Computed values

Calculations on ZrO₂ with the monoclinic P21/c structure and 18.8% cationic substitution by Ti (fully relaxed Zr₂₆Ti₆O₆₄ supercell, one special quasi-random structure) with r²SCAN+rVV10 (remark: not checked against measurements) yield a shortest edge of the pseudocubic cell of 5.076 Å, a middle edge of the pseudocubic cell of 5.160 Å and a longest edge of the pseudocubic cell of 5.278 Å.